DFT results

According to WC, BiSb (Fm-3m) (remark: doubtful) has a DOS near E_F (about ±0.2 eV) of 0.239 states/eV per atom and an avg. Fermi velocity v_F of 6.668 10⁵ m/s.
At the GGA-PBEsol level, AgNa4F3Br2 (Immm, #71) shows a conduction-band effective mass of 0.51 m₀.
According to r²SCAN, TaK2AsO6 (Fm-3m, #225) has a mean atomic volume of 11.4 Å³/atom.
According to r²SCAN, TaHfC2 (P4/mmm, #123) (remark: without LO-TO splitting) has a highest optical phonon frequency at Γ of 638 1/cm.
At the HSE level, ZrAl2CaO6 (R32, #155) shows a calculated energy gap of 5.23 eV.
According to MACE-MPA-0 (machine-learned potential), Y2Sc3N5 (I4/mmm, #139) has a softest optical mode frequency at q = 0 (negative if unstable) of 123.6 1/cm.
According to rSCAN, Ta2Se3Te (P3m1, #156) has a DOS near E_F (about ±0.4 eV) of 0.546 states/eV per atom.
According to PBE+U, VCoSnO4 (Imma, #74) has a formation energy from the elements of -1.76 eV atom⁻¹.